{"formula": "Cu₂Ta", "sg": "#63", "xc": "r2SCAN", "mass density [g cm⁻³]": 12.35, "mean nearest-neighbour distance [Å]": 2.619, "lattice parameter a [Å]": 3.884, "lattice constant b [Å]": 11.35, "length of lattice vector c [Å]": 3.756, "mean distance between the copper site and the 12 closest atoms [Å]": 2.686}
{"formula": "Pb₆SSe₂Te₃", "sg": "#12", "xc": "PET-MAD-S 1.6 (machine-learned potential)", "formation energy [eV atom⁻¹]": -0.6}